DFT results

hübnerite (MnWO4), temperature: 300, mass of: Mn, mass: 183.8 by Boltzmann equation in r²SCAN+U, with Mn's mass set to 183.8 => mean phonon Γ/ω at 300 K (r2SCAN+U BTE, atomic mass of one species altered) 1.76 %, fraction of κL due to wave-like tunneling at 300 K from the r2SCAN+U Boltzmann transport equation with one element's atomic mass altered 4.65 %, four-phonon scattering fraction for heat-carrying phonons at 300 K (BTE, r2SCAN+U, one element's mass changed) 6.8 %, mean free path Λ50 at which the normalised cumulative κ_lat reaches 0.5 (r²SCAN+U BTE, one element's mass modified, T = 300 K) 16.5 nm
CaMg30VO32 [P4/mmm, tetragonal], temperature: 300, mass of: Ca, mass: 92.9 by Boltzmann equation in r²SCAN+U, with Ca's mass set to 92.9 => mean phonon Γ/ω at 300 K (r2SCAN+U BTE, atomic mass of one species altered) 0.82 %, four-phonon scattering fraction for heat-carrying phonons at 300 K (BTE, r2SCAN+U, one element's mass changed) 3.3 %, mean free path Λ50 at which the normalised cumulative κ_lat reaches 0.5 (r²SCAN+U BTE, one element's mass modified, T = 300 K) 205.6 nm